First-principles data

Formula	Symmetry	System	Theory	Remark	net spin moment [μB per atom]
V3Ga2	-	slab model of the (100) surface, approximately 10 Å thick, with Zn on the outermost Ga sites	PBEsol	doubtful: the cells may be in different spin or electronic states, so their differences needn't come from the stated change	0.1
Co3Ni	Pmmn	(100) surface, 11.9 Å film	HSE06	doubtful: the run may have ended in a false, metastable or unconverged electronic or spin state	1.6
TiAu3Zn2	P4/mmm, No. 123	-	SCAN+rVV10	-	0.2
Mn3Pd7 (100)	C2/m, No. 12	6.8 Å thick film	r2SCAN	not the ground state	1.5
Cr3Ru (110)	P4/mmm, No. 123	6.0 Å thick film	r2SCAN	doubtful	0.5
Rh3Ni4	-	slab model of the (001) surface, slab thickness ca. 12 Å, Miller indices {100} in the underlying cubic lattice, Ir substitution at the outermost Rh positions	PBEsol	doubtful	0.3
Cs2MoOF5	-	slab model of the (100) surface, slab thickness ca. 10 Å, Miller indices {110} in the underlying cubic lattice, Cl substitution at the outermost F positions	PBEsol	-	0.1
Sm2O2S	P-3m1, No. 164	-	rMS-RPBEl	-	2.0
NdSb2O4I	P4/mmm, No. 123	-	SOGGA11	-	0.4
Tb2Co2Al	Immm, No. 71	-	r2SCAN	doubtful	2.3
MnCoGe	Pnma	(010) surface, 5.6 Å film	r2SCAN	-	1.8
NbRhSb (110)	F-43m, No. 216	8.7 Å thick film	r2SCAN	doubtful	0.0